DFT results

Within HSE, HfZr2TiO8 (I-4) (+3% biaxial strain in the (001) plane) is found to have a calculated VBM–CBM gap of 4.8 eV.

Hf₂ZrNbO₈ (#115) (+1% (110) biaxial strain, out-of-plane dimension fixed) was studied in rev-vdW-DF2, where its calculated VBM–CBM gap equals 0.0 eV.

Within GGA-PBEsol, CoNi₃Si₄ (#6) (+3% (100) biaxial strain, out-of-plane dimension fixed) is found to have a calculated VBM–CBM gap of 0.0 eV.

Within r²SCAN, SnO₂ (#186) is found to have a calculated VBM–CBM gap of 2.2 eV. In the lab, SnO2 (tetragonal) shows a band gap of 3.6 eV (bulk value).

Within r²SCAN, PdAgCuIn (#156) is found to have a calculated VBM–CBM gap of 0.0 eV.

Cs₃CoBr₅ (#140) (biaxial ε∥ = -1%, (001) plane) was studied in LDA, where its calculated VBM–CBM gap equals 0.6 eV.

Within r²SCAN+D3(BJ), LiAlO2 (I4/mmm) (at 8 GPa) is found to have a calculated VBM–CBM gap of 2.2 eV.

Within r²SCAN+rVV10, Sb₂Se₂Te (#166) (biaxial ε∥ = +1%, (0001) plane) is found to have a calculated VBM–CBM gap of 0.3 eV.

GaAlCO (#156) (+3.6% [0001] uniaxial strain) was studied in LDA, where its calculated VBM–CBM gap equals 0.0 eV.

Within r²SCAN, ThCr2Si2-type LaCo₂P₂ (in the ferromagnetic phase) is found to have a calculated VBM–CBM gap of 0.0 eV. In the lab, LaCo2P2 (I4/mmm) shows a band gap of 0 eV (a metal, no gap).

A sheet of Ga₃As₂N was studied in GGA-PBEsol, where its calculated VBM–CBM gap equals 0.3 eV.

Within SCAN, CaPbSn₂O₆ (#25) is found to have a calculated VBM–CBM gap of 2.0 eV.

CsLiH₂O₂ (#6) was studied in r²SCAN+D3(BJ), where its calculated VBM–CBM gap equals 3.5 eV.

Within GGA-PBEsol, MnVC2 (Amm2) is found to have a calculated VBM–CBM gap of 0.0 eV.

GaAs was studied in HSE06@PBE, where its calculated VBM–CBM gap equals 0.9 eV. As measured, GaAs (F-43m) has a band gap of 1.42 eV (sphalerite, 298 K).

Within HSE06@PBE, SnGe3Se2S2 (Pm) (+3% biaxial strain in the (001) plane) is found to have a calculated VBM–CBM gap of 1.6 eV.